Simulation summary

formula, symmetry, case, functional, remark, result
monoclinic HfO2, P21/c, "interstitial Ta, net spin 0 μB at charge +5 and 1 μB at charge +4", DFT-r2SCAN, the same atoms are lower as another defect; an unsure charge correction; such values missed their lab check, photoluminescence linewidth at 0 K for recombination of a conduction-band electron with the defect in charge state +5 0.50 eV
beta-gallium sesquioxide, -, "Zn_Ga–Be_Ga center, charge -1, at a 4-fold site of Ga and a 6-fold site of Ga, C1 symmetry, atom: the defect's Be, with 4 O as neighbours", PBEsol at r2SCAN's lattice, -, highest single-atom vibrational wavenumber with all other atoms frozen 615 cm-1